Calculated properties

* H₂O + Si(OH)₂(SiH₃)₂ reaction yielding Si(OH)₃(SiH₃) + SiH₄ in water, undissociated species, c = 1 mol/L, pure H2O as implicit solvent only: ωB97M-V/C-PCM//B3LYP-D4 (remark: checked against only a few measurements) Δ_rG(25 °C) -131.7 kJ mol⁻¹
* the aqueous reaction C2H10O3Si3 (SMILES C[Si]1(C)O[SiH2]O[SiH2]O1) + H2O → Si(OH)(CH3)2(OSiH2OSiH2OH), undissociated molecules at 1 mol/L in pure water, no explicit solvent: PBE0-D3(BJ)/SMD//B3LYP-D4 (remark: checked against only a few measurements) Δ_rG(25 °C) 10.1 kJ mol⁻¹
* aqueous reaction H2O + H14Si9 (SMILES [SiH2]1[SiH]2[SiH2][SiH]3[SiH2][SiH]1[SiH2][SiH]3[SiH2]2) → H16OSi9 (SMILES O[SiH]1[SiH2][SiH]2[SiH2][SiH]([SiH3])[SiH2][SiH]1[SiH2]2), undissociated species, c = 1 mol/L, pure H2O as implicit solvent only: r2SCAN-D4/SMD//B3LYP-D4 (remark: checked against only a few measurements) Δ_rG(25 °C) -33.9 kJ mol⁻¹
* aqueous-phase reaction of H₂SO₄ with Si(OH)₂(OSiH₃)₂ to form Si(OH)₂(OSiH₃)(OS(O)₂(OH)) and SiH₃(OH), undissociated species, c = 1 mol/L, pure H2O as implicit solvent only: LC-ωPBE-D3(BJ)/SMD//B3LYP-D4 (remark: checked against only a few measurements) Δ_rG(25 °C) 21.7 kJ mol⁻¹
* CH₃C(O)OOH + SiHF(GeH₃)₂ reaction yielding CH₃COOH + SiHF(GeH₃)(OGeH₃) in water, undissociated species, c = 1 mol/L, pure H2O as implicit solvent only: DLPNO-CCSD(T)/CBS//B3LYP-D4 plus ωB97M-V/SMD solvation (remark: checked against only a few measurements) Δ_rG(25 °C) -464.1 kJ mol⁻¹
* Cl₂ + In(OH)₂(PH₂)(H₂O) reaction yielding PH₂Cl + InCl(OH)₂(H₂O) in water, undissociated species, c = 1 mol/L, pure H2O as implicit solvent only: LC-ωPBE-D3(BJ)/SMD//B3LYP-D4 (remark: checked against only a few measurements) Δ_rG(25 °C) -257.5 kJ mol⁻¹
* Br₂ + InCl₂(AsH₂)(H₂O) reaction yielding AsH₂Br + InBrCl₂(H₂O) in water, undissociated species, c = 1 mol/L, pure H2O as implicit solvent only: PBE0-D3(BJ)/SMD//B3LYP-D4 (remark: checked against only a few measurements) Δ_rG(25 °C) -181.8 kJ mol⁻¹
* aq. reaction yielding CH₃(NH₂) + Si(NH₂)₃(OP(O)(OH)₂) from Si(NH₂)₃(NHCH₃) + H₃PO₄, undissociated species, c = 1 mol/L, pure H2O as implicit solvent only: ωB97M-V/C-PCM//B3LYP-D4 (remark: checked against only a few measurements) Δ_rG(25 °C) -76.5 kJ mol⁻¹
* H₂O + SiH(OH)(SiH₃)₂ reaction yielding Si(OH)₂(SiH₃)₂ + H₂ in water, undissociated species, c = 1 mol/L, pure H2O as implicit solvent only: ωB97M-V/C-PCM//B3LYP-D4 (remark: checked against only a few measurements) Δ_rG(25 °C) -81.1 kJ mol⁻¹
* formation of Sn(OH)₃(NH₂) and SnF(OH)₃ from HF and Sn(OH)₃(NHSn(OH)₃) in an aqueous medium, undissociated species, c = 1 mol/L, pure H2O as implicit solvent only: r2SCAN-D4/SMD//B3LYP-D4 (remark: checked against only a few measurements; the continuum hydrates HF too weakly) Δ_rG(25 °C) -49.4 kJ mol⁻¹
* H₂O₂ + InCl₂(AsH₂)(H₂O) reaction yielding H₂O + InCl₂(OAsH₂)(H₂O) in water, undissociated species, c = 1 mol/L, pure H2O as implicit solvent only: PBE0-D3(BJ)/SMD//B3LYP-D4 (remark: checked against only a few measurements) Δ_rG(25 °C) -241.0 kJ mol⁻¹
* H₂O + Ga(OH)₂(SbH₂)(H₂O) reaction yielding Ga(OH)₃(H₂O) + SbH₃ in water, undissociated species, c = 1 mol/L, pure H2O as implicit solvent only: PBE0-D3(BJ)/SMD//B3LYP-D4 (remark: checked against only a few measurements) Δ_rG(25 °C) 10.8 kJ mol⁻¹
* H₂O + GeF₃(SnH₃) reaction yielding GeF₃(OH) + SnH₄ in water, undissociated species, c = 1 mol/L, pure H2O as implicit solvent only: PBE0-D3(BJ)/SMD//B3LYP-D4 (remark: checked against only a few measurements) Δ_rG(25 °C) 55.5 kJ mol⁻¹
* the aqueous reaction H2O + Mo(O)2(OH)(OMo(O)2(OH)) → Mo(O)2(OH)2 + Mo(O)2(OH)2, undissociated molecules at 1 mol/L in pure water, no explicit solvent: PBE0-D3(BJ)/SMD//B3LYP-D4 (remark: checked against only a few measurements) Δ_rG(25 °C) 5.8 kJ mol⁻¹
* NH₂OH + Si(OH)₃(NH₂) reaction yielding NH₃ + Si(OH)₃(ONH₂) in water, undissociated species, c = 1 mol/L, pure H2O as implicit solvent only: PBE0-D3(BJ)/SMD//B3LYP-D4 (remark: checked against only a few measurements) Δ_rG(25 °C) -26.7 kJ mol⁻¹
* HF + SiF(OH)₂(NHSiH₃) reaction yielding SiH₃(NH₂) + SiF₂(OH)₂ in water, undissociated species, c = 1 mol/L, pure H2O as implicit solvent only: PBE0-D3(BJ)/SMD//B3LYP-D4 (remark: checked against only a few measurements; the continuum hydrates HF too weakly) Δ_rG(25 °C) -61.2 kJ mol⁻¹
* the aqueous reaction H2O + In(OH)2(NHIn(OH)2(H2O))(H2O) → In(OH)2(NH2)(H2O) + In(OH)3(H2O), undissociated molecules at 1 mol/L in pure water, no explicit solvent: ωB97M-V/C-PCM//B3LYP-D4 (remark: checked against only a few measurements) Δ_rG(25 °C) -0.1 kJ mol⁻¹
* aqueous reaction H7F2N3Si3 (SMILES F[Si]1(F)N[SiH2]N[SiH2]N1) + H2O → SiF2(OH)(NHSiH2NHSiH2NH2), undissociated species, c = 1 mol/L, pure H2O as implicit solvent only: r2SCAN-D4/SMD//B3LYP-D4 (remark: checked against only a few measurements) Δ_rG(25 °C) -37.4 kJ mol⁻¹
* aqueous reaction H2O + Si(OH)3(OSi(OH)2(NHSiH3)) → SiH3(NH2) + Si(OH)3(OSi(OH)3), undissociated species, c = 1 mol/L, pure H2O as implicit solvent only: LC-ωPBE-D3(BJ)/SMD//B3LYP-D4 (remark: checked against only a few measurements) Δ_rG(25 °C) -27.0 kJ mol⁻¹
* formation of V(O)(OH)₃ and V(O)(OH)₂(OOH) from H₂O₂ and V(O)(OH)₂(OV(O)(OH)₂) in an aqueous medium, undissociated species, c = 1 mol/L, pure H2O as implicit solvent only: DLPNO-CCSD(T)/CBS//B3LYP-D4 plus ωB97M-V/SMD solvation (remark: checked against only a few measurements; a large T1 diagnostic) Δ_rG(25 °C) 17.0 kJ mol⁻¹
* the aqueous reaction Si(OH)3(OCH2CH3) + HF → CH3CH2OH + SiF(OH)3, undissociated molecules at 1 mol/L in pure water, no explicit solvent: ωB97M-V/C-PCM//B3LYP-D4 (remark: checked against only a few measurements) Δ_rG(25 °C) -41.3 kJ mol⁻¹
* HCl + Ge(OH)₃(NH₂) reaction yielding NH₃ + GeCl(OH)₃ in water, undissociated species, c = 1 mol/L, pure H2O as implicit solvent only: ωB97M-V/C-PCM//B3LYP-D4 (remark: checked against only a few measurements) Δ_rG(25 °C) -48.3 kJ mol⁻¹
* the aqueous reaction HF + GeH2(OH)(SnH3) → GeH2F(OH) + SnH4, undissociated molecules at 1 mol/L in pure water, no explicit solvent: PBE0-D3(BJ)/SMD//B3LYP-D4 (remark: checked against only a few measurements; the continuum hydrates HF too weakly) Δ_rG(25 °C) -25.4 kJ mol⁻¹
* the aqueous reaction H3PO4 + In(OH)2(NH2)(H2O) → NH3 + P(O)(OH)2(OIn(OH)2(H2O)), undissociated molecules at 1 mol/L in pure water, no explicit solvent: ωB97M-V/SMD//B3LYP-D4 (remark: checked against only a few measurements) Δ_rG(25 °C) -9.5 kJ mol⁻¹, electronic energy of reaction -28.3 kJ mol⁻¹
* Si(OH)(NH₂)(SiH₃)₂ + H₂O reaction yielding Si(OH)₂(NH₂)(SiH₃) + SiH₄ in water, undissociated species, c = 1 mol/L, pure H2O as implicit solvent only: DLPNO-CCSD(T)/CBS//B3LYP-D4 plus ωB97M-V/SMD solvation (remark: checked against only a few measurements) Δ_rG(25 °C) -115.7 kJ mol⁻¹
* aqueous-phase reaction of Si(OH)(NH₂)₂(OSiH₃) with H₃PO₄ to form Si(OH)(NH₂)₂(OP(O)(OH)₂) and SiH₃(OH), undissociated species, c = 1 mol/L, pure H2O as implicit solvent only: DLPNO-CCSD(T)/CBS//B3LYP-D4 plus ωB97M-V/SMD solvation (remark: checked against only a few measurements) Δ_rG(25 °C) -15.9 kJ mol⁻¹
* H₂O + SiH₂(OH)(OSiH₃) reaction yielding SiH₂(OH)₂ + SiH₃(OH) in water, undissociated species, c = 1 mol/L, pure H2O as implicit solvent only: r2SCAN-D4/SMD//B3LYP-D4 (remark: checked against only a few measurements) Δ_rG(25 °C) 4.5 kJ mol⁻¹
* HF + Si(SiH₃)₄ reaction yielding SiF(SiH₃)₃ + SiH₄ in water, undissociated species, c = 1 mol/L, pure H2O as implicit solvent only: r2SCAN-D4/SMD//B3LYP-D4 (remark: checked against only a few measurements; the continuum hydrates HF too weakly) Δ_rG(25 °C) -71.6 kJ mol⁻¹
* the aqueous reaction HF + SiCl(SiH3)3 → HCl + SiF(SiH3)3, undissociated molecules at 1 mol/L in pure water, no explicit solvent: r2SCAN-D4/SMD//B3LYP-D4 (remark: checked against only a few measurements; the continuum hydrates HF too weakly) Δ_rG(25 °C) -11.5 kJ mol⁻¹
* formation of Sn(OH)₃(NH₂) and SnCl(OH)₃ from HCl and Sn(OH)₃(NHSn(OH)₃) in an aqueous medium, undissociated species, c = 1 mol/L, pure H2O as implicit solvent only: r2SCAN-D4/SMD//B3LYP-D4 (remark: checked against only a few measurements) Δ_rG(25 °C) -77.9 kJ mol⁻¹
* CH₃C(O)OOH + GeH(OH)(GeH₃)₂ reaction yielding CH₃COOH + Ge(OH)₂(GeH₃)₂ in water, undissociated species, c = 1 mol/L, pure H2O as implicit solvent only: PBE0-D3(BJ)/SMD//B3LYP-D4 (remark: checked against only a few measurements) Δ_rG(25 °C) -370.9 kJ mol⁻¹
* aqueous reaction H2O + H14OSi9 (SMILES O[Si]12[SiH2][SiH]3[SiH2][SiH]([SiH2][SiH]1[SiH2]3)[SiH2]2) → H16O2Si9 (SMILES O[Si]1(O)[SiH2][SiH]2[SiH2][SiH2][SiH2][SiH]([SiH2]2)[SiH2]1), undissociated species, c = 1 mol/L, pure H2O as implicit solvent only: r2SCAN-D4/SMD//B3LYP-D4 (remark: checked against only a few measurements) Δ_rG(25 °C) -71.1 kJ mol⁻¹